First-principles data

orthorhombic Sr2CuS2O [Immm, no. 71] by MS-PBEl (remark: doubtful: it includes the strain energy of another functional's geometry) -> mixing energy relative to Sr2CuO3 and Sr2CuS3 in the Immm structure 49.22 meV per atom